Calculations on the reaction Ir(acac)(CO)* → Ir(CO)* + acac* on Ir(211) (acac: acetylacetonate) with harmonic transition-state theory on RPBE//rev-vdW-DF2 (remark: the barrier may be too low, as DFT didn't follow the whole path) yield a base-10 logarithm of the forward reaction rate constant in s⁻¹ at 200 °C of 13.0, a base-10 logarithm of the forward reaction rate constant in s⁻¹ at 300 °C of 13.1, a base-10 logarithm of the forward reaction rate constant in s⁻¹ at 400 °C of 13.1 and a log10 of the site-normalized backward rate constant in s⁻¹ at unit coverages, 300 °C of 6.3.